First-principles data

| compound | symmetry | case | method | theoretical E_g (with SOC) [eV] | theoretical bowing constant of the band gap [eV] |
|---|---|---|---|---|---|
| GaSe0.896S0.104 | P63/mmc | random solid solution | HSE06 | 1.94 | 0.14 |